[r²SCAN] Ti2V2GeSi (P4mm, tetragonal), (001) surface plane, outermost layer Ti, subsurface Ge: E_vac − EF = 3.14 eV
[r²SCAN] parkerite-type Ni3Bi2S2, (111) surface plane, outermost layer Ni, subsurface S: E_vac − EF = 4.42 eV
[r²SCAN] Ti6ZnBi (Pm-3, cubic), (110) surface plane, outermost layer 2 Ti, subsurface 2 Ti and 2 Ti: E_vac − EF = 3.37 eV
[r²SCAN] Co8Pd (I4/mmm), (301) surface, ending in Co8Pd over Co8Pd: E_vac − EF = 4.96 eV
[r²SCAN] HfZr5N5 (C2/m, monoclinic), (20-1) surface plane, outermost layer Zr3N2, subsurface HfZr2N3: E_vac − EF = 2.84 eV
[r²SCAN] SrAu2Ga2 (P4/nmm, tetragonal), (001) surface plane, outermost layer half a layer of Sr, subsurface Ga: E_vac − EF = 2.07 eV
[r²SCAN] TaV2C (Cmcm, orthorhombic), (001) surface plane, outermost layer TaC, subsurface V: E_vac − EF = 3.65 eV
[r²SCAN] MgHf2In3 (Cmmm), (001) surface, ending in MgIn2 over Hf2In: E_vac − EF = 3.99 eV
[r²SCAN] ScTa4B6 (Cmmm, orthorhombic), (001) surface plane, outermost layer Ta2B4, subsurface ScTa2B2: E_vac − EF = 4.51 eV
[r²SCAN] HoFe4Al8 (I4/mmm, tetragonal), (100) surface plane, outermost layer Al, subsurface Al and 4 Fe: E_vac − EF = 4.36 eV
[r²SCAN] Sc2Mg2CuAu2Zn (P-4m2, tetragonal), (101) surface plane, outermost layer CuZn, subsurface 2 Sc: E_vac − EF = 3.85 eV
[r²SCAN] HfRh4Zn2Ga (P4/mmm, tetragonal), (101) surface plane, outermost layer 2 Zn, subsurface Rh: E_vac − EF = 4.37 eV